Computed values

Compound  System  Functional  Remark  Result
Ru(0001) with 1.0 F per nm² on its terrace  etch step *RuO + *F → RuOF(g) (the Ru is an adatom, and takes F from the terrace), 1.01 nm² cell  r2SCAN+rVV10  not checked against measurements; a structure isn't fully relaxed  E_rxn to the adsorbed product state -0.29 eV; ΔE_reaction (product adsorbed, most stable form found) -0.47 eV
bare Mo(110)  reaction AlMe2* → AlMe* + Me* (further dissociation; following AlMe3 → AlMe2* + Me*; the grafted Al is bonded to three Mo of the surface), 1.12 nm² cell  r2SCAN+rVV10  not checked against measurements  reaction energy -0.29 eV; ΔEr to the product at the lowest-energy site found -0.78 eV
formation of SiI2N(C(CH3)(NCH(CH3)2))(CH(CH3)2) and atomic iodine from SiI3N(C(CH3)(NCH(CH3)2))(CH(CH3)2) on Ni-terminated δ-Ni2Si(100) (all species adsorbed, axes b < a < c)  -  RPBE//rev-vdW-DF2  not checked against measurements; a lower, chelated state may have been missed  ΔE of reaction with adsorbates at infinite separation -1.90 eV
BCl* + H* -> HCl* + B* step on the Ir(111) slab  -  RPBE//rev-vdW-DF2  not checked against measurements  ΔE of reaction with adsorbates at infinite separation 1.95 eV
decomposition of adsorbed SiI3OC(CH3)(CHC(CH3)(O)) to adsorbed SiI2OC(CH3)(CHC(CH3)(O)) and an adsorbed iodine atom on the silicon-terminated (011) surface of IrSi (indexed with b < a < c)  -  r2SCAN+rVV10//rev-vdW-DF2  not checked against measurements; a lower, chelated state may have been missed  ΔE of reaction with adsorbates at infinite separation -1.98 eV
amorphous MoO3 with 4.1 OH per nm² (a model of molybdenum's native oxide)  reaction O-H* + MoOF4 → O-MoOF3* + HF, 1.46 nm² cell  HSE06-D3(BJ)//r2SCAN+rVV10  not checked against measurements; one patch of a glass that a learned potential made; other bonds change too; the product isn't quite the equation's  reaction energy from the separated reactants to the separated products 0.39 eV
CHC* dissociation into CH* and C* on the Ni/Si-terminated NiSi(111) surface  -  RPBE//rev-vdW-DF2  not checked against measurements; the surface itself rearranges  ΔE of reaction with adsorbates at infinite separation -0.08 eV
hydroxylated monoclinic ZrO2(-111), with 2.3 terminal OH, 2.3 bridging OH and 2.3 H2O per nm²  reaction O-H* + HfCl4 → O-HfCl3* + HCl (first ligand exchange), 1.33 nm² supercell  r2SCAN+rVV10  not checked against measurements  reaction energy from separated reactants to separated products -1.97 eV; net energy change for adsorption plus surface reaction, starting from separated reactants and excluding product desorption -2.33 eV; E_des of the gas-phase product 0.35 eV
amorphous SiO2 surface with an OH density of 4.1 nm⁻²  reaction O-H* + (O)2SiHCl* → (O)3SiH* + HCl (later ligand exchange; following O-H* + SiHCl3 → O-SiHCl2* + HCl and then O-H* + O-SiHCl2* → (O)2SiHCl* + HCl; the grafted Si is bonded to two O of the surface), 1.45 nm² surface cell  r2SCAN+rVV10  not checked against measurements; may be largely strain; one patch of a glass that a learned potential made  energy of reaction to the separated products 1.98 eV; reaction energy ΔE before by-product desorption, products adsorbed 1.75 eV; desorption energy of the gas-phase product 0.23 eV
elementary step TiI* + H* → Ti* + HI* on Al3Ti(110) with Al termination  -  optB88-vdW//rev-vdW-DF2  this method puts whole depositions too far uphill  ΔE of reaction with adsorbates at infinite separation 2.21 eV
surface reaction CH2CC(ads) + O(ads) → CHCC(ads) + OH(ads) on Ni(111)  -  RPBE//rev-vdW-DF2  not checked against measurements  ΔE of reaction with adsorbates at infinite separation 0.50 eV
Br-terminated Si(111) with one Br per top-layer Si atom  etch step (*Si)3SiBr + Br(g) → (*Si)2SiBr2 + *Si• (Br• breaking the Si-Si back bond), 1.15 nm² surface cell  rev-vdW-DF2//r2SCAN+rVV10  not checked against measurements; a ligand bridges two atoms, which the equation doesn't show; its electronic state is in doubt; other bonds change too; the product isn't quite the equation's; without the halogen atom's spin-orbit coupling  energy change from the separated reactants to the product 1.44 eV
Rh(CH2CHCH2)3_ad → Rh(CH2CHCH2)2(CH2CCH2)_ad + H_ad on RhSi(011) (MnP-type, Si-terminated, axes b < a < c)  -  rev-vdW-DF2  this method puts whole depositions too far uphill  ΔE of reaction with adsorbates at infinite separation -1.23 eV
amorphous Al2O3 with 7.2 OH per nm²  reaction O-H* + Ru(PhEt)(Et-chd) → O-Ru(PhEt)(Et-chd·H)* (Ru(PhEt)(Et-chd) = (1-ethyl-1,4-cyclohexadiene)(ethylbenzene)ruthenium), 1.11 nm² cell  optB88-vdW//r2SCAN+rVV10  not checked against measurements; one patch of a glass that a learned potential made; the slab has a lower form  energy change of reaction from isolated reactants to adsorbed products -0.58 eV
the reaction AlH(CH3)Cl* → Al(CH3)Cl* + H* on Al-terminated γ-TiAl(110)  -  optB88-vdW//rev-vdW-DF2  this method puts whole depositions too far uphill  ΔE of reaction with adsorbates at infinite separation -0.44 eV
SiClOH(a) → OH(a) + SiCl(a) at the Si-terminated Mo3Si(110) surface  -  r2SCAN+rVV10//rev-vdW-DF2  not checked against measurements  ΔE of reaction with adsorbates at infinite separation 0.23 eV
CH3CH2CH* → CH3CH2C* + H* on the Si-terminated TaSi2(10-12) surface  -  optB88-vdW//rev-vdW-DF2  not checked against measurements  ΔE of reaction with adsorbates at infinite separation -0.24 eV
bare Re(0001)  etch step CCl4(g) → CCl3 (on 2 Re) + Cl (on 3 Re), where the CCl3 is held only through its Cl, with no bond from its C to the surface (CCl4 breaking its C-Cl bond), 1.05 nm² cell  RPBE//r2SCAN+rVV10  not checked against measurements; a far lower form of the product probably exists  energy change from the separated reactants to the product -0.76 eV
amorphous Ta2O5 surface with an OH density of 4.7 nm⁻²  reaction O-H* + Ru(EtCp)2 → O-Ru(EtCp)* + EtCpH (Ru(EtCp)2 = bis(ethylcyclopentadienyl)ruthenium) at a full inhibitor layer of bis(dimethylamino)dimethylsilane (bound by SiMe2(NMe2)2 + H* → SiC4H12N* + C2H7N; 3.1 per nm²), less one molecule per cell,, 1.27 nm² supercell  optB88-vdW//r2SCAN+rVV10  not checked against measurements; one patch of a glass that a learned potential made; the slab has a lower form  energy change of reaction from isolated reactants to adsorbed products 0.36 eV; reaction energy from the separated reactants to the separated products 1.84 eV
reaction Ti(CH3NCH2)(N(CH3)2)* → Ti(N(CH3)2)* + CH3NCH2* on Si/Ti-terminated C54-TiSi2(131) (axes a < b < c)  -  RPBE//rev-vdW-DF2  this method puts whole depositions too far uphill  ΔE of reaction with adsorbates at infinite separation 1.04 eV
surface reaction W(CH3)Cl5(ads) + H(ads) → WCl5(ads) + CH4(ads) on W(110)  -  rev-vdW-DF2  this method puts whole depositions too far uphill  ΔE of reaction with adsorbates at infinite separation -2.44 eV
O atom transfer from adsorbed WOI4 to the Si-terminated (112) surface of tetragonal WSi2, leaving WI4*  -  rev-vdW-DF2  this method puts whole depositions too far uphill; the surface itself rearranges  ΔE of reaction with adsorbates at infinite separation -0.15 eV
amorphous HfO2 surface with an OH density of 6.7 nm⁻²  reaction O-H* + BuCCH → O-(BuCCH·H)* (BuCCH = 1-hexyne), 1.19 nm² supercell  r2SCAN+rVV10  not checked against measurements; one patch of a glass that a learned potential made  annealed-surface reaction energy, separated reactants to adsorbed products -2.13 eV
CH3CH2C(ads) → CH3CHC(ads) + H(ads) on the Pt(111) surface  -  rev-vdW-DF2  not checked against measurements  ΔE of reaction with adsorbates at infinite separation 0.20 eV
H atom transfer from adsorbed CH2NH2 to the Si-terminated (112) surface of tetragonal MoSi2, leaving CH2NH*  -  r2SCAN+rVV10//rev-vdW-DF2  not checked against measurements  ΔE of reaction with adsorbates at infinite separation -0.32 eV
reaction Ru(cyclo[CH2CHCHCHCHCH])(C6H6)* → Ru(C6H6)* + cyclo[CH2CHCHCHCHCH]* on Ru/Si-terminated CsCl-type RuSi(110)  -  r2SCAN+rVV10//rev-vdW-DF2  this method puts whole depositions too far uphill  ΔE of reaction with adsorbates at infinite separation -1.41 eV
CHNH(ads) → CNH(ads) + H(ads) on the Cu(111) surface  -  r2SCAN+rVV10//rev-vdW-DF2  not checked against measurements  ΔE of reaction with adsorbates at infinite separation 0.12 eV
Si0.5Ge0.5(100)-(2×1), with one F on each dimer atom  etch step (*Si)2(*SiF)GeF + H(g) → (*Si)2GeHF + *SiF• (H• breaking the Ge-Si dimer bond, from the Ge side), at a site where one Ge atom starts bonded to F at 1.74, Si at 2.40, Si at 2.41, Si at 2.46 Å, 1.22 nm² cell  RPBE//r2SCAN+rVV10  not checked against measurements; one random arrangement of the alloy  energy change from the separated reactants to the product -1.09 eV
C2H6(ads) → C2H5(ads) + H(ads) on CoSi2(110) with mixed Co/Si termination  -  RPBE//rev-vdW-DF2  not checked against measurements  ΔE of reaction with adsorbates at infinite separation 0.34 eV
reaction Ta(HN(CH3)2)(N(CH3)2)3(NH)* → Ta(N(CH3)2)3(NH)* + HN(CH3)2* on N-terminated ε-TaN(10-11)  -  r2SCAN+rVV10//rev-vdW-DF2  this method puts whole depositions too far uphill  ΔE of reaction with adsorbates at infinite separation -2.34 eV
Si0.75Ge0.25(001)-(2×1) at the Si in-plane lattice parameter (ε = −1.0%), otherwise clean  reaction H* + H* → H2(g) (recombinative desorption) at neighbouring atoms of two dimers in one row (Si-H and Ge-H), 2.36 nm² surface cell  r2SCAN+rVV10  not checked against measurements; one random arrangement of the alloy  energy of reaction to the separated products 1.31 eV; reaction energy ΔE before by-product desorption, products adsorbed 1.25 eV; desorption energy of the gas-phase product 0.06 eV
reaction Al(CH3CH(CH2)CH3)Cl2* → AlCl2* + CH3CH(CH2)CH3* on Al/Ni-terminated NiAl(110)  -  RPBE//rev-vdW-DF2  this method puts whole depositions too far uphill  ΔE of reaction with adsorbates at infinite separation 0.45 eV